DFT results

Formula	System	Method	Remark	Result
Y:HfO$_{2}$ (polar Pca2_1, 12.5% cation substitution, adjacent cation planes ⊥ a filled in sequence, compensating vacancies on 3.12% of O sites)	stress-free, Hf28Y4O62 cell, single domain, axis 1 the long one and 3 along the polarization as counted from fluorite	hybrid DFT (HSE06)	not checked against measurements	33 component of the piezoelectric strain tensor d -1.3 pm/V; 31 component of the piezoelectric strain tensor d -0.6 pm/V; 32 component of the piezoelectric strain tensor d -2.3 pm/V; 15 component of the piezoelectric strain tensor d -0.8 pm/V; 24 component of the piezoelectric strain tensor d 8.8 pm/V; effective piezoelectric coefficient d33,f of a clamped film along c -2.21 pm/V
polar orthorhombic (Pca21) HfO2 with Ca on 9.38% of the cation sites and compensating vacancies on 4.69% of the O sites	stress-free, one quasi-random Hf29Ca3O61 cell, single domain, axis 1 the long one and 3 along the polarization as counted from fluorite	hybrid DFT (HSE06)	not checked against measurements; the polar phase is strongly distorted; a more distorted form of the stress-free polar phase is lower	33 component of the piezoelectric strain tensor d 0.9 pm/V; 31 component of the piezoelectric strain tensor d 5.6 pm/V; 32 component of the piezoelectric strain tensor d -6.2 pm/V; 15 component of the piezoelectric strain tensor d 6.1 pm/V; 24 component of the piezoelectric strain tensor d 8.4 pm/V; effective piezoelectric coefficient d33,f of a clamped film along c 0.10 pm/V
wurtzite ZnO with Li on 16.7% of the cation sites and In on 16.7% of the cation sites	stress-free, one quasi-random Zn32Li8In8O48 cell, single domain	DFT (LDA)	the same calculation in r2SCAN+rVV10 missed its lab check; the gap is narrow, which makes responses unsure	33 component of the piezoelectric strain tensor d 37.8 pm/V; 31 component of the piezoelectric strain tensor d -16.1 pm/V; 15 component of the piezoelectric strain tensor d -17.1 pm/V; effective piezoelectric coefficient d33,f of a clamped film along c 15.49 pm/V
scandium-doped wurtzite GaN (45.8% of cation sites)	stress-free, one quasi-random Ga26Sc22N48 cell, single domain	hybrid DFT (HSE06)	the same calculation in r2SCAN+rVV10 missed its lab check	33 component of the piezoelectric strain tensor d 21.2 pm/V; 31 component of the piezoelectric strain tensor d -7.7 pm/V; 15 component of the piezoelectric strain tensor d -2.5 pm/V; effective piezoelectric coefficient d33,f of a clamped film along c 10.88 pm/V
AlN (wurtzite), Be content 8.33% and Ti content 8.33% of cation sites	stress-free, one quasi-random Al40Be4Ti4N48 cell, single domain	hybrid DFT (HSE06)	the same calculation in r2SCAN+rVV10 missed its lab check	33 component of the piezoelectric strain tensor d 7.3 pm/V; 31 component of the piezoelectric strain tensor d -2.6 pm/V; 15 component of the piezoelectric strain tensor d -1.8 pm/V; effective piezoelectric coefficient d33,f of a clamped film along c 5.39 pm/V
polar orthorhombic (Pca21) HfO2 with Nd on 18.8% of the cation sites and compensating vacancies on 4.69% of the O sites	stress-free, one quasi-random Hf26Nd6O61 cell, single domain, axis 1 the long one and 3 along the polarization as counted from fluorite	hybrid DFT (HSE06)	not checked against measurements; the polar phase is strongly distorted	33 component of the piezoelectric strain tensor d -1.1 pm/V; 31 component of the piezoelectric strain tensor d -2.8 pm/V; 32 component of the piezoelectric strain tensor d -0.5 pm/V; 15 component of the piezoelectric strain tensor d 0.9 pm/V; 24 component of the piezoelectric strain tensor d 4.1 pm/V; effective piezoelectric coefficient d33,f of a clamped film along c -2.05 pm/V
AlN (wurtzite), Zn content 4.17% and Ge content 4.17% of cation sites	stress-free, one quasi-random Al44Zn2Ge2N48 cell, single domain	DFT (r2SCAN)	the same calculation in r2SCAN+rVV10 missed its lab check	33 component of the piezoelectric strain tensor d 4.7 pm/V; 31 component of the piezoelectric strain tensor d -1.9 pm/V; 15 component of the piezoelectric strain tensor d -2.6 pm/V; effective piezoelectric coefficient d33,f of a clamped film along c 3.62 pm/V
polar Pca2₁ phase of Hf$_{0.5}$Zr$_{0.5}$O$_{2}$ with 6.25 cat.% Gd and F on 3.12% of anion sites	stress-free, one quasi-random Hf15Zr15Gd2O62F2 cell, single domain, axis 1 the long one and 3 along the polarization as counted from fluorite	DFT (LDA)	not checked against measurements	33 component of the piezoelectric strain tensor d -3.1 pm/V; 31 component of the piezoelectric strain tensor d -0.9 pm/V; 32 component of the piezoelectric strain tensor d -2.3 pm/V; 15 component of the piezoelectric strain tensor d -1.7 pm/V; 24 component of the piezoelectric strain tensor d 8.5 pm/V; effective piezoelectric coefficient d33,f of a clamped film along c -4.27 pm/V
Ge-substituted wurtzite Al$_{0.67}$Sc$_{0.33}$N (cation-site fraction 18.8%) with compensating cation vacancies (cation-site fraction 6.25%)	stress-free, one quasi-random Al20Sc16Ge9N48 cell, single domain	DFT (r2SCAN)	the same calculation in r2SCAN+rVV10 missed its lab check	33 component of the piezoelectric strain tensor d 20.8 pm/V; 31 component of the piezoelectric strain tensor d -6.8 pm/V; 15 component of the piezoelectric strain tensor d -2.2 pm/V; effective piezoelectric coefficient d33,f of a clamped film along c 13.06 pm/V
gadolinium-doped wurtzite Ga$_{0.75}$Sc$_{0.25}$N (16.7% of cation sites)	stress-free, one quasi-random Ga28Sc12Gd8N48 cell, single domain	hybrid DFT (HSE06)	the same calculation in r2SCAN+rVV10 missed its lab check	33 component of the piezoelectric strain tensor d 19.2 pm/V; 31 component of the piezoelectric strain tensor d -7.5 pm/V; 15 component of the piezoelectric strain tensor d -3.7 pm/V; effective piezoelectric coefficient d33,f of a clamped film along c 10.26 pm/V
Si-doped polar orthorhombic HfO$_{2}$ (Pca2₁) with Si on 6.25% of cation sites	stress-free, one quasi-random Hf30Si2O64 cell, single domain, axis 1 the long one and 3 along the polarization as counted from fluorite	DFT-PBEsol	not checked against measurements; uncertain, as one strain is very soft	33 component of the piezoelectric strain tensor d -3.0 pm/V; 31 component of the piezoelectric strain tensor d -7.0 pm/V; 32 component of the piezoelectric strain tensor d -0.7 pm/V; 15 component of the piezoelectric strain tensor d -12.3 pm/V; 24 component of the piezoelectric strain tensor d 10.8 pm/V
AlN (wurtzite), Zn content 25% and Sn content 25% of cation sites	stress-free, one quasi-random Al24Zn12Sn12N48 cell, single domain	r2SCAN+rVV10	this method missed its lab check	33 component of the piezoelectric strain tensor d 6.0 pm/V; 31 component of the piezoelectric strain tensor d -2.7 pm/V; 15 component of the piezoelectric strain tensor d -4.8 pm/V; effective piezoelectric coefficient d33,f of a clamped film along c 4.27 pm/V
polar orthorhombic (Pca21) HfO2 with uncompensated vacancies on 4.69% of the O sites	stress-free, Hf32O61 cell, single domain, axis 1 the long one and 3 along the polarization as counted from fluorite	DFT-PBEsol	not checked against measurements	33 component of the piezoelectric strain tensor d -4.0 pm/V; 31 component of the piezoelectric strain tensor d -1.6 pm/V; 32 component of the piezoelectric strain tensor d -1.8 pm/V; 15 component of the piezoelectric strain tensor d -1.6 pm/V; 24 component of the piezoelectric strain tensor d 8.0 pm/V; effective piezoelectric coefficient d33,f of a clamped film along c -5.16 pm/V
lutetium-doped wurtzite AlN (41.7% of cation sites)	stress-free, one quasi-random Al28Lu20N48 cell, single domain	DFT (r2SCAN)	the same calculation in r2SCAN+rVV10 missed its lab check	33 component of the piezoelectric strain tensor d 22.6 pm/V; 31 component of the piezoelectric strain tensor d -9.1 pm/V; 15 component of the piezoelectric strain tensor d -3.2 pm/V; effective piezoelectric coefficient d33,f of a clamped film along c 11.08 pm/V
Be-doped polar orthorhombic ZrO$_{2}$ (Pca2₁) with Be on 9.38% of cation sites and charge-compensating vacancies on 4.69% of O sites	stress-free, one quasi-random Zr29Be3O61 cell, single domain, axis 1 the long one and 3 along the polarization as counted from fluorite	DFT (LDA)	not checked against measurements; the polar phase is strongly distorted; a more distorted form of the stress-free polar phase is lower	33 component of the piezoelectric strain tensor d -0.3 pm/V; 31 component of the piezoelectric strain tensor d 2.6 pm/V; 32 component of the piezoelectric strain tensor d -1.6 pm/V; 15 component of the piezoelectric strain tensor d 3.8 pm/V; 24 component of the piezoelectric strain tensor d 10.1 pm/V; effective piezoelectric coefficient d33,f of a clamped film along c 0.02 pm/V
GaN (wurtzite), Be content 8.33% and Ti content 8.33% of cation sites	stress-free, one quasi-random Ga40Be4Ti4N48 cell, single domain	DFT-PBEsol	the same calculation in r2SCAN+rVV10 missed its lab check	33 component of the piezoelectric strain tensor d 3.0 pm/V; 31 component of the piezoelectric strain tensor d -1.4 pm/V; 15 component of the piezoelectric strain tensor d -2.5 pm/V; effective piezoelectric coefficient d33,f of a clamped film along c 2.18 pm/V
ZnO (wurtzite), Li content 16.7% and Y content 16.7% of cation sites	stress-free, one quasi-random Zn32Li8Y8O48 cell, single domain	DFT (r2SCAN)	the same calculation in r2SCAN+rVV10 missed its lab check	33 component of the piezoelectric strain tensor d 20.7 pm/V; 31 component of the piezoelectric strain tensor d -9.1 pm/V; 15 component of the piezoelectric strain tensor d -10.4 pm/V; effective piezoelectric coefficient d33,f of a clamped film along c 10.56 pm/V
Ca-doped polar orthorhombic Hf$_{0.5}$Zr$_{0.5}$O$_{2}$ (Pca2₁) with Ca on 3.12% of cation sites and charge-compensating vacancies on 1.56% of O sites	stress-free, one quasi-random Zr16Hf15CaO63 cell, single domain, axis 1 the long one and 3 along the polarization as counted from fluorite	DFT (r2SCAN)	not checked against measurements	33 component of the piezoelectric strain tensor d -1.4 pm/V; 31 component of the piezoelectric strain tensor d -2.9 pm/V; 32 component of the piezoelectric strain tensor d -2.6 pm/V; 15 component of the piezoelectric strain tensor d -3.1 pm/V; 24 component of the piezoelectric strain tensor d 7.4 pm/V; effective piezoelectric coefficient d33,f of a clamped film along c -3.13 pm/V
AlN (wurtzite), Zn content 6.25% and W content 2.08% of cation sites	stress-free, one quasi-random Al44Zn3WN48 cell, single domain	hybrid DFT (HSE06)	the same calculation in r2SCAN+rVV10 missed its lab check	33 component of the piezoelectric strain tensor d 5.9 pm/V; 31 component of the piezoelectric strain tensor d -2.4 pm/V; 15 component of the piezoelectric strain tensor d -2.6 pm/V; effective piezoelectric coefficient d33,f of a clamped film along c 4.41 pm/V
polar orthorhombic (Pca21) ZrO2 with La on 3.12% of the cation sites and F on 1.56% of the anion sites	stress-free, one quasi-random Zr31LaO63F cell, single domain, axis 1 the long one and 3 along the polarization as counted from fluorite	DFT (LDA)	not checked against measurements	33 component of the piezoelectric strain tensor d -3.8 pm/V; 31 component of the piezoelectric strain tensor d -0.9 pm/V; 32 component of the piezoelectric strain tensor d -2.6 pm/V; 15 component of the piezoelectric strain tensor d -2.1 pm/V; 24 component of the piezoelectric strain tensor d 9.3 pm/V; effective piezoelectric coefficient d33,f of a clamped film along c -5.04 pm/V
GaN (wurtzite), Ca content 25% and Ti content 25% of cation sites	stress-free, one quasi-random Ga24Ca12Ti12N48 cell, single domain	DFT (LDA)	the same calculation in r2SCAN+rVV10 missed its lab check	33 component of the piezoelectric strain tensor d 17.4 pm/V; 31 component of the piezoelectric strain tensor d -7.0 pm/V; 15 component of the piezoelectric strain tensor d -4.6 pm/V; effective piezoelectric coefficient d33,f of a clamped film along c 8.71 pm/V
Zr-substituted wurtzite AlN (cation-site fraction 12.5%) with compensating cation vacancies (cation-site fraction 4.17%)	stress-free, one quasi-random Al40Zr6N48 cell, single domain	DFT (r2SCAN)	the same calculation in r2SCAN+rVV10 missed its lab check	33 component of the piezoelectric strain tensor d 11.4 pm/V; 31 component of the piezoelectric strain tensor d -3.8 pm/V; 15 component of the piezoelectric strain tensor d -2.3 pm/V; effective piezoelectric coefficient d33,f of a clamped film along c 8.31 pm/V
Mg-doped polar orthorhombic Hf$_{0.5}$Zr$_{0.5}$O$_{2}$ (Pca2₁) with Mg on 6.25% of cation sites and charge-compensating vacancies on 3.12% of O sites	stress-free, one quasi-random Hf15Zr15Mg2O62 cell, single domain, axis 1 the long one and 3 along the polarization as counted from fluorite	DFT-PBEsol	not checked against measurements	33 component of the piezoelectric strain tensor d -1.1 pm/V; 31 component of the piezoelectric strain tensor d -0.6 pm/V; 32 component of the piezoelectric strain tensor d -2.4 pm/V; 15 component of the piezoelectric strain tensor d 0.0 pm/V; 24 component of the piezoelectric strain tensor d 10.4 pm/V; effective piezoelectric coefficient d33,f of a clamped film along c -2.03 pm/V
Al- and Ta-codoped o-Hf$_{0.5}$Zr$_{0.5}$O$_{2}$ (Pca2₁), Al at 12.5% and Ta at 12.5% of the cation sublattice	stress-free, one quasi-random Hf12Zr12Al4Ta4O64 cell, single domain, axis 1 the long one and 3 along the polarization as counted from fluorite	r2SCAN+rVV10	not checked against measurements; uncertain, as one strain is very soft; functionals disagree widely	33 component of the piezoelectric strain tensor d -4.5 pm/V